First-principles data

## 4H-silicon carbide, P atom occupying a C lattice site next to a Be atom occupying a Si lattice site, in its lowest form at each charge
HSE06 results
remark: not checked against measurements
lowest eigenvalue of the elastic dipole tensor in charge state 0 (positive for lattice expansion): 4.8 eV
P_2 (q = 0), elastic dipole tensor eigenvalue with P_1 ≤ P_2 ≤ P_3 (positive for expansion): 14.1 eV
largest eigenvalue of the defect force-dipole tensor at charge 0 (positive when the defect expands the lattice): 14.7 eV

## wurtzite GaN (space group P63mc), Be on Ga's site next to Ca on Ga's site, in its lowest form at each charge
r2SCAN results
remark: not checked against measurements
lowest eigenvalue of the elastic dipole tensor in charge state 0 (positive for lattice expansion): -0.4 eV
P_2 (q = 0), elastic dipole tensor eigenvalue with P_1 ≤ P_2 ≤ P_3 (positive for expansion): 3.9 eV
largest eigenvalue of the defect force-dipole tensor at charge 0 (positive when the defect expands the lattice): 11.7 eV

## wurtzite AlN (space group P63mc), Be on Al's site next to Mg on Al's site, in its lowest form at each charge
DD-r²SCAN results
remark: the pair may not be bound; not checked against measurements
lowest principal value of the elastic dipole tensor for q = -2, E_F = E_VBM (positive = expansive): -10.9 eV
elastic dipole tensor, middle principal component, q = -2, E_F at VBM, positive if the defect expands the lattice: 10.2 eV
most positive principal value of the elastic dipole tensor for charge state -2, Fermi level pinned at the VBM (positive for an expansive defect): 10.7 eV

## rutile GeO2 (space group P42/mnm), interstitial Sb, in the lowest form on its migration path
PBEsol results
remark: a rival form or path lies close; not checked against measurements
lowest principal value of the elastic dipole tensor for q = +3, E_F = E_VBM (positive = expansive): 39.3 eV
elastic dipole tensor, middle principal component, q = +3, E_F at VBM, positive if the defect expands the lattice: 48.1 eV
most positive principal value of the elastic dipole tensor for charge state +3, Fermi level pinned at the VBM (positive for an expansive defect): 52.3 eV

## baddeleyite-type hafnium oxide, Nb atom occupying a Hf lattice site next to a La atom occupying a Hf lattice site, in its lowest form at each charge
r2SCAN results
remark: not checked against measurements
lowest eigenvalue of the elastic dipole tensor in charge state 0 (positive for lattice expansion): 9.2 eV
P_2 (q = 0), elastic dipole tensor eigenvalue with P_1 ≤ P_2 ≤ P_3 (positive for expansion): 14.6 eV
largest eigenvalue of the defect force-dipole tensor at charge 0 (positive when the defect expands the lattice): 20.4 eV

## cadmium telluride (CdTe), B interstitial defect, in the lowest form on its migration path
DD-r²SCAN results
remark: not checked against measurements
lowest principal value of the elastic dipole tensor for q = +3, E_F = E_VBM (positive = expansive): 15.6 eV
elastic dipole tensor, middle principal component, q = +3, E_F at VBM, positive if the defect expands the lattice: 15.6 eV
most positive principal value of the elastic dipole tensor for charge state +3, Fermi level pinned at the VBM (positive for an expansive defect): 17.4 eV

## silicon (Si), substitutional Pt dopant next to a substitutional In dopant, in its lowest form at each charge
DD-r²SCAN results
remark: the spin is unsure
lowest principal value of the elastic dipole tensor for q = -1, E_F = E_VBM (positive = expansive): -1.4 eV
elastic dipole tensor, middle principal component, q = -1, E_F at VBM, positive if the defect expands the lattice: 1.3 eV
most positive principal value of the elastic dipole tensor for charge state -1, Fermi level pinned at the VBM (positive for an expansive defect): 17.2 eV

## α-quartz SiO2 (space group P3221), Zr on Si's site next to a vacancy of Si, in its lowest form at each charge
DD-r²SCAN results
remark: not checked against measurements
lowest eigenvalue of the elastic dipole tensor in charge state 0 (positive for lattice expansion): -6.5 eV
P_2 (q = 0), elastic dipole tensor eigenvalue with P_1 ≤ P_2 ≤ P_3 (positive for expansion): 3.0 eV
largest eigenvalue of the defect force-dipole tensor at charge 0 (positive when the defect expands the lattice): 4.4 eV

## baddeleyite (zirconia), Ga atom occupying a Zr lattice site next to a F atom occupying an O lattice site, in its lowest form at each charge
HSE06 results
remark: not checked against measurements
lowest principal value of the elastic dipole tensor for q = -2, E_F = E_VBM (positive = expansive): 10.3 eV
elastic dipole tensor, middle principal component, q = -2, E_F at VBM, positive if the defect expands the lattice: 13.1 eV
most positive principal value of the elastic dipole tensor for charge state -2, Fermi level pinned at the VBM (positive for an expansive defect): 22.6 eV

## magnesium oxide (MgO), Sc atom occupying a Mg lattice site next to a N atom occupying an O lattice site, in its lowest form at each charge
DD-r²SCAN results
remark: the pair may not be bound; the supercell may bias an open shell's anisotropy; not checked against measurements
lowest principal value of the elastic dipole tensor for q = +2, E_F = E_VBM (positive = expansive): 12.1 eV
elastic dipole tensor, middle principal component, q = +2, E_F at VBM, positive if the defect expands the lattice: 12.6 eV
most positive principal value of the elastic dipole tensor for charge state +2, Fermi level pinned at the VBM (positive for an expansive defect): 12.6 eV

## rhombohedral lanthanum aluminate (space group #167), Mg atom occupying an Al lattice site next to a F atom occupying an O lattice site, in its lowest form at each charge
DD-r²SCAN results
remark: rough, as the host's stress is far from linear; not checked against measurements
lowest eigenvalue of the elastic dipole tensor in charge state 0 (positive for lattice expansion): 7.1 eV
P_2 (q = 0), elastic dipole tensor eigenvalue with P_1 ≤ P_2 ≤ P_3 (positive for expansion): 8.9 eV
largest eigenvalue of the defect force-dipole tensor at charge 0 (positive when the defect expands the lattice): 9.6 eV

## rutile SnO2 (space group P42/mnm), Ga on Sn's site next to Ga on Sn's site, in its lowest form at each charge
DD-r²SCAN results
remark: the supercell may bias an open shell's anisotropy; not checked against measurements
lowest principal value of the elastic dipole tensor for q = -1, E_F = E_VBM (positive = expansive): -15.8 eV
elastic dipole tensor, middle principal component, q = -1, E_F at VBM, positive if the defect expands the lattice: -14.3 eV
most positive principal value of the elastic dipole tensor for charge state -1, Fermi level pinned at the VBM (positive for an expansive defect): -3.5 eV

## zinc oxide (ZnO), In atom occupying a Zn lattice site next to a Cu atom occupying a Zn lattice site, in its lowest form at each charge
HSE06 results
remark: not checked against measurements
lowest eigenvalue of the elastic dipole tensor in charge state 0 (positive for lattice expansion): 5.5 eV
P_2 (q = 0), elastic dipole tensor eigenvalue with P_1 ≤ P_2 ≤ P_3 (positive for expansion): 8.1 eV
largest eigenvalue of the defect force-dipole tensor at charge 0 (positive when the defect expands the lattice): 9.5 eV

## beta-Ga2O3 (space group C2/m), Mg on Ga's site next to Si on Ga's site, in its lowest form at each charge
r2SCAN results
remark: not checked against measurements
lowest eigenvalue of the elastic dipole tensor in charge state 0 (positive for lattice expansion): -4.2 eV
P_2 (q = 0), elastic dipole tensor eigenvalue with P_1 ≤ P_2 ≤ P_3 (positive for expansion): -2.3 eV
largest eigenvalue of the defect force-dipole tensor at charge 0 (positive when the defect expands the lattice): -0.7 eV

## gallium arsenide (GaAs), Si atom occupying an As lattice site next to a Se atom occupying an As lattice site, in its lowest form at each charge
HSE06 results
lowest eigenvalue of the elastic dipole tensor in charge state 0 (positive for lattice expansion): 0.8 eV
P_2 (q = 0), elastic dipole tensor eigenvalue with P_1 ≤ P_2 ≤ P_3 (positive for expansion): 0.9 eV
largest eigenvalue of the defect force-dipole tensor at charge 0 (positive when the defect expands the lattice): 1.3 eV

## diamond-cubic Ge (space group Fd-3m), Bi on Ge's site next to In on Ge's site, in its lowest form at each charge
DD-r²SCAN results
lowest eigenvalue of the elastic dipole tensor in charge state 0 (positive for lattice expansion): 11.6 eV
P_2 (q = 0), elastic dipole tensor eigenvalue with P_1 ≤ P_2 ≤ P_3 (positive for expansion): 12.8 eV
largest eigenvalue of the defect force-dipole tensor at charge 0 (positive when the defect expands the lattice): 12.8 eV

## bixbyite scandium oxide, He interstitial defect, in the lowest form on its migration path
HSE06 results
remark: not checked against measurements
lowest eigenvalue of the elastic dipole tensor in charge state 0 (positive for lattice expansion): 2.4 eV
P_2 (q = 0), elastic dipole tensor eigenvalue with P_1 ≤ P_2 ≤ P_3 (positive for expansion): 3.3 eV
largest eigenvalue of the defect force-dipole tensor at charge 0 (positive when the defect expands the lattice): 3.3 eV

## CuAu-I ordered In0.5Ga0.5As (space group #115), Fe atom occupying a Ga lattice site, an ordered alloy, in its lowest form at each charge
HSE06 results
remark: not checked against measurements
lowest eigenvalue of the elastic dipole tensor in charge state 0 (positive for lattice expansion): -0.9 eV
P_2 (q = 0), elastic dipole tensor eigenvalue with P_1 ≤ P_2 ≤ P_3 (positive for expansion): -0.1 eV
largest eigenvalue of the defect force-dipole tensor at charge 0 (positive when the defect expands the lattice): -0.1 eV

## gallium phosphide (GaP), Zn atom occupying a Ga lattice site next to a Cd atom occupying a Ga lattice site, in its lowest form at each charge
HSE06 results
remark: not checked against measurements
lowest eigenvalue of the elastic dipole tensor in charge state 0 (positive for lattice expansion): -4.3 eV
P_2 (q = 0), elastic dipole tensor eigenvalue with P_1 ≤ P_2 ≤ P_3 (positive for expansion): 8.2 eV
largest eigenvalue of the defect force-dipole tensor at charge 0 (positive when the defect expands the lattice): 9.7 eV

## rock-salt TaC (space group Fm-3m), Nb on Ta's site next to a vacancy of Ta, in the lowest form on its migration path
RPBE results
remark: a rival form or path lies close; not checked against measurements
P_min, lowest principal value of the elastic dipole tensor P_ij (P > 0 for expansion): -4.9 eV
middle principal value of the elastic dipole tensor P_ij (positive = expands the crystal): -4.4 eV
maximum eigenvalue of the elastic dipole tensor P_ij (positive = expansive): -4.4 eV

## Ta (space group Im-3m), S on Ta's site
r2SCAN results
remark: the same calculation in PBEsol missed its lab check
P_min, lowest principal value of the elastic dipole tensor P_ij (P > 0 for expansion): -2.1 eV
middle principal value of the elastic dipole tensor P_ij (positive = expands the crystal): -2.1 eV
maximum eigenvalue of the elastic dipole tensor P_ij (positive = expansive): -0.4 eV

## ordered Hf0.5Zr0.5O2 (space group #7), Ta atom occupying a Hf lattice site next to a Ga atom occupying a Hf lattice site, an ordered alloy, in its lowest form at each charge
HSE06 results
remark: not checked against measurements
lowest principal value of the elastic dipole tensor for q = -2, E_F = E_VBM (positive = expansive): -2.6 eV
elastic dipole tensor, middle principal component, q = -2, E_F at VBM, positive if the defect expands the lattice: 9.6 eV
most positive principal value of the elastic dipole tensor for charge state -2, Fermi level pinned at the VBM (positive for an expansive defect): 12.5 eV

## zinc telluride (ZnTe), P atom occupying a Te lattice site next to an Al atom occupying a Zn lattice site, in its lowest form at each charge
r2SCAN results
remark: not checked against measurements
lowest eigenvalue of the elastic dipole tensor in charge state 0 (positive for lattice expansion): -6.0 eV
P_2 (q = 0), elastic dipole tensor eigenvalue with P_1 ≤ P_2 ≤ P_3 (positive for expansion): -5.4 eV
largest eigenvalue of the defect force-dipole tensor at charge 0 (positive when the defect expands the lattice): -5.4 eV

## aluminum arsenide (AlAs), Mn atom occupying an Al lattice site, in its lowest form at each charge
DD-r²SCAN results
remark: not checked against measurements
lowest principal value of the elastic dipole tensor for q = +1, E_F = E_VBM (positive = expansive): -1.0 eV
elastic dipole tensor, middle principal component, q = +1, E_F at VBM, positive if the defect expands the lattice: -0.2 eV
most positive principal value of the elastic dipole tensor for charge state +1, Fermi level pinned at the VBM (positive for an expansive defect): 5.6 eV